Calculated properties

Formula & Space group & System & Functional & Remark & Result \\
\hline
Li2ZnSnSe4 (lithium zinc tin selenide) & I-4, no. 82 & - & optB88-vdW & - & reciprocal of the direction-averaged inverse hole effective mass 0.427 m0 \\
Rb5AgTe3 (rubidium silver telluride) & P-62m, no. 189 & at 4 GPa & GLLB-SC & - & reciprocal of the direction-averaged inverse hole effective mass 1.077 m0 \\
Pb3ZrTi2O9 & Pmm2 & +3% biaxial strain in the (010) plane & GLLB-SC & - & reciprocal of the direction-averaged inverse hole effective mass 0.681 m0 \\
Sr2ZrHfO6 (strontium zirconium hafnium oxide) & P4/mmm, no. 123 & at 8 GPa & r2SCAN & doubtful & reciprocal of the direction-averaged inverse hole effective mass 1.220 m0 \\
SnMgO2 (tin magnesium oxide) & P2_1/m, no. 11 & -1.5% biaxial strain in the (001) plane & PBE+D3(BJ) & doubtful & reciprocal of the direction-averaged inverse hole effective mass 1.317 m0 \\
lead scandium niobate & Amm2, no. 38 & - & r2SCAN & - & reciprocal of the direction-averaged inverse hole effective mass 0.597 m0 \\
zirconia & P4_2/nmc, no. 137 & -1.2% biaxial strain in the (110) plane & PBE & doubtful & reciprocal of the direction-averaged inverse hole effective mass 1.488 m0 \\
Pb2AsTaO6 & Amm2 & - & PBEsol & - & reciprocal of the direction-averaged inverse hole effective mass 0.336 m0 \\
Hf2ZrTiO8 (hafnium zirconium titanium oxide) & Cmmm, no. 65 & - & PBEsol & - & reciprocal of the direction-averaged inverse hole effective mass 2.089 m0 \\
GeN8Si5 & Pm, no. 6 & +2.4% uniaxial strain along [010], other dimensions held & LDA & - & reciprocal of the direction-averaged inverse hole effective mass 0.999 m0 \\
LaFeLu2O6 (lanthanum iron lutetium oxide) & Amm2, no. 38 & - & PW91 & doubtful & reciprocal of the direction-averaged inverse hole effective mass 2.424 m0 \\
β-lithium sulfate & P2_1/c, no. 14 & -2.25% uniaxial strain along [010] & r2SCAN & doubtful & reciprocal of the direction-averaged inverse hole effective mass 5.834 m0 \\
ScCu2GaO4 (scandium copper gallium oxide) & P-3m1, no. 164 & - & PBEsol & doubtful & reciprocal of the direction-averaged inverse hole effective mass 1.044 m0 \\
niobium pentoxide & Pmmn, no. 59 & +2.25% biaxial strain in the (010) plane, other dimensions held & r2SCAN & - & reciprocal of the direction-averaged inverse hole effective mass 2.201 m0; total energy per atom referenced to zero strain 12.82 meV/atom; mean biaxial stress (tension positive) 6.454 GPa \\
Ge4S3Se5 & C2, no. 5 & +1% biaxial strain in the (001) plane & r2SCAN & - & reciprocal of the direction-averaged inverse hole effective mass 1.690 m0 \\
arsenic telluride & - & 2D sheet, +2.4% biaxial strain in its plane & PBE & - & reciprocal of the direction-averaged inverse hole effective mass 0.638 m0; total energy per atom referenced to zero strain 5.698 meV/atom; mean in-plane 2D stress (positive = tensile) 0.988 N/m \\